According to DFT (PBEsol), the (11-20) surface of Zr2AlC MAX phase (P63/mmc) (8.2 Å film) (remark: doubtful: it includes the strain energy of another functional's geometry) has a surface energy of 2.18 J/m².
According to DFT (PBEsol), the In2Ga (010) surface (Fmmm, #69) (slab thickness = 9.5 Å) has a surface energy of 0.45 J/m².
At the DFT (PBEsol) level, the (100) surface of NbAs2 (C2/m) (12.2 Å film) shows a surface energy of 1.67 J/m².
According to PET-MAD-S 1.6 (machine-learned potential), the (100) surface of TiVGeSi3 (C2) (8.2 Å film) has a surface energy of 1.87 J/m².